* wurtzite gallium mononitride [P63mc], complex formed by the H interstitial and O incorporated on the N sublattice, charge state 0, Cs symmetry: RPBE at r²SCAN's lattice mean distance from H to 2 Ga neighbours (for the defect's H) 1.721 Å, mean distance from O to 2 Ga neighbours (for the defect's O) 1.940 Å